Simulation summary

With r²SCAN, we obtain for Hf1 N2 Ti3 [Amm2] an e-ph-limited resistivity at 300 K, minimised over current direction of 15.31 μΩ cm.

With PBEsol, we obtain for Ba1 Ge2 Li2 Mg2 [R3̄m] an e-ph-limited resistivity at 300 K, minimised over current direction of 68.62 μΩ cm, a resistivity anisotropy ρ_max/ρ_min of 1.06, a Ziman resistivity ρe-ph at T = 77 K of 12.15 μΩ cm, a phonon-limited temperature coefficient of resistivity α (300 K) of 0.363 % per K, a Drude scattering time τ at 300 K of 27.6 fs and a PBEsol plasma energy of 1.59 eV.

With r²SCAN, we obtain for Ba4 Ga3 Si1 [Amm2] (spin-orbit: if heavy) an e-ph-limited resistivity at 300 K, minimised over current direction of 244.00 μΩ cm, a resistivity anisotropy ρ_max/ρ_min of 2.81, a phonon-limited resistivity at 77 K from the Ziman formula (r2SCAN, including any spin-orbit correction) of 69.17 μΩ cm, a phonon-limited TCR at 300 K (r2SCAN, including any SOC correction) of 0.342 % per K, a Drude momentum relaxation time of electrons at 300 K in r2SCAN, with any spin-orbit coupling correction included of 5.5 fs and a Drude plasma energy at the r2SCAN level, with any correction for the spin-orbit interaction of 1.68 eV.

Calculations on Ag1 Ti2 [I4/mmm] with PBEsol yield an e-ph-limited resistivity at 300 K, minimised over current direction of 19.19 μΩ cm, a resistivity anisotropy ρ_max/ρ_min of 1.49, a Ziman resistivity ρe-ph at T = 77 K of 3.78 μΩ cm, a phonon-limited temperature coefficient of resistivity α (300 K) of 0.367 % per K, a Drude scattering time τ at 300 K of 12.4 fs and a PBEsol plasma energy of 4.00 eV.

Calculations on Ni3 Sn5 Y2 [Cmc2₁] with r²SCAN yield an e-ph-limited resistivity at 300 K, minimised over current direction of 59.06 μΩ cm.

Calculations on In3 Pt2 Sc3 [P6̄2m] with PBEsol yield an e-ph-limited resistivity at 300 K, minimised over current direction of 14.64 μΩ cm, a resistivity anisotropy ρ_max/ρ_min of 3.26, a Ziman resistivity ρe-ph at T = 77 K of 4.81 μΩ cm, a phonon-limited temperature coefficient of resistivity α (300 K) of 0.356 % per K, a Drude scattering time τ at 300 K of 10.1 fs and a PBEsol plasma energy of 4.21 eV.

With r²SCAN, we obtain for CrB-type nickel monoboride an e-ph-limited resistivity at 300 K, minimised over current direction of 8.25 μΩ cm.

Calculations on MnP-type palladium monogermanide [Pnma] with r²SCAN yield an e-ph-limited resistivity at 300 K, minimised over current direction of 13.63 μΩ cm.

With PBEsol, we obtain for Al1 Dy1 Ge1 [Cmcm] an e-ph-limited resistivity at 300 K, minimised over current direction of 15.79 μΩ cm, a resistivity anisotropy ρ_max/ρ_min of 1.81, a Ziman resistivity ρe-ph at T = 77 K of 3.00 μΩ cm, a phonon-limited temperature coefficient of resistivity α (300 K) of 0.364 % per K, a Drude scattering time τ at 300 K of 15.1 fs and a PBEsol plasma energy of 4.07 eV.

Calculations on Nb2NiAs [P21/m] with r²SCAN yield an e-ph-limited resistivity at 300 K, minimised over current direction of 39.59 μΩ cm.

With r²SCAN, we obtain for B3 Ni7 [P6₃mc] an e-ph-limited resistivity at 300 K, minimised over current direction of 18.46 μΩ cm.

Calculations on N6 Sc8 Zr1 [R3̄] with r²SCAN yield an e-ph-limited resistivity at 300 K, minimised over current direction of 17.54 μΩ cm.

With r²SCAN, we obtain for Y5AsS4 [Immm] an e-ph-limited resistivity at 300 K, minimised over current direction of 24.29 μΩ cm.

Calculations on MoRh2 [Pnma] with r²SCAN yield an e-ph-limited resistivity at 300 K, minimised over current direction of 17.16 μΩ cm.

Calculations on Hf1 Ti2 [P6/mmm] with PBEsol yield an e-ph-limited resistivity at 300 K, minimised over current direction of 41.26 μΩ cm, a resistivity anisotropy ρ_max/ρ_min of 1.33, a Ziman resistivity ρe-ph at T = 77 K of 5.98 μΩ cm, a phonon-limited temperature coefficient of resistivity α (300 K) of 0.373 % per K, a Drude scattering time τ at 300 K of 9.7 fs and a PBEsol plasma energy of 3.34 eV.

With r²SCAN, we obtain for O7 Sc5 [C2/m] an e-ph-limited resistivity at 300 K, minimised over current direction of 27.27 μΩ cm.

With r²SCAN, we obtain for Mo1 Ru7 [P6̄m2] an e-ph-limited resistivity at 300 K, minimised over current direction of 11.19 μΩ cm.

With r²SCAN, we obtain for Ti4CuGa5 [P4/m] an e-ph-limited resistivity at 300 K, minimised over current direction of 42.46 μΩ cm.

Calculations on As3Se2 [R-3m] with r²SCAN yield an e-ph-limited resistivity at 300 K, minimised over current direction of 57.32 μΩ cm.

Calculations on S3 Sc4 Se1 [Cmmm] with r²SCAN yield an e-ph-limited resistivity at 300 K, minimised over current direction of 34.10 μΩ cm.

Calculations on C1 Y3 [Immm] with r²SCAN yield an e-ph-limited resistivity at 300 K, minimised over current direction of 53.74 μΩ cm.

With r²SCAN, we obtain for Al1 Mg4 Sc3 [Immm] an e-ph-limited resistivity at 300 K, minimised over current direction of 23.97 μΩ cm.

With r²SCAN, we obtain for Ba4O3 [R-3m] an e-ph-limited resistivity at 300 K, minimised over current direction of 64.02 μΩ cm.

Calculations on Cd7 Rb3 [Cmmm] with r²SCAN yield an e-ph-limited resistivity at 300 K, minimised over current direction of 90.33 μΩ cm.